Simulation summary

Ti₂CN (space group Pmmn) was studied in HISS, where its theoretical bandgap equals 0.00 eV.
Within DD-RSH-CAM, KF (space group Fm-3m) (+0.8% biaxial strain in the (111) plane) is found to have a theoretical bandgap of 12.44 eV. Measurements on unstrained KF (Fm-3m) find a band gap of 10.8 eV.
Within r2SCAN meta-GGA, Ga₄CO₄ (space group I4̄) (+0.5% uniaxial strain parallel to [110]) is found to have a mean atomic volume of 12.9 A^3/atom.
NbRu2In (space group Fm-3m) was studied in DFT (PBEsol), where its near-Fermi-level density of states (DOS, window half-width ≈ 0.4 eV) equals 0.226 states/eV per atom and its max. Γ phonon freq. (computed cell) equals 229.6 cm⁻¹.
Within DFT (PBEsol), CaCuAl (space group P6̄2m) is found to have an electrical resistivity at 300 K of 15.4 micro-ohm cm.
Ta₂WRu (space group F4̄3m) was studied in DFT (PBEsol) (remark: without LO-TO splitting), where its highest phonon wavenumber at q = 0 (without LO–TO splitting) equals 197 cm⁻¹.
Within r2SCAN meta-GGA, CaScP (space group P4/nmm) is found to have a mean atomic volume of 21.9 A^3/atom.
Within WC, Hf₅AlC₂ (space group P6̄m2) is found to have a near-Fermi-level density of states (DOS, window half-width ≈ 0.2 eV) of 0.390 states/eV per atom.
Within r2SCAN meta-GGA, LiSr₂AgO₄ (space group P4/mmm) (-1.5% uniaxial strain parallel to [001]) is found to have a theoretical minimum direct band gap of 1.070 eV.
Within DFT-LDA, ZnRh₂ (space group Fd3̄m) is found to have a near-Fermi-level density of states (DOS, window half-width ≈ 0.2 eV) of 1.101 states/eV per atom.
TaIrGe (space group F4̄3m) was studied in r2SCAN meta-GGA, where its wavenumber of the lowest-lying optical phonon at the Brillouin zone centre (negative if imaginary) equals 180.5 cm⁻¹, its mean phonon thermal conductivity κ_ph at a temperature of 300 K equals 33.98 W/mK and its isotropic average of the lattice thermal conductivity tensor at room temperature in the absence of isotopic disorder equals 35.44 W/mK.
Ba₂Au (space group Amm2) was studied in r2SCAN meta-GGA, where its mean atomic volume equals 44.5 A^3/atom.
CuGa₃As₂Te₂ (space group P4̄m2) was studied in BEEF-vdW, where its mean atomic volume equals 26.5 A^3/atom.
InAl₂GaP₄ (space group Pmm2) was studied in r2SCAN meta-GGA, where its max. Γ phonon freq. (computed cell) equals 435.1 cm⁻¹ and its mixing energy relative to InGa₃P₄ and InAl₃P₄ in the Pmm2 structure equals 0.005 meV/atom.
BiSAt (space group P2₁/m) was studied in r²SCAN+D3(BJ), where its mean atomic volume equals 36.4 A^3/atom.
VRh₂Pd (space group P4/mmm) was studied in PBEsol+SOC, where its theoretical bandgap equals 0.00 eV.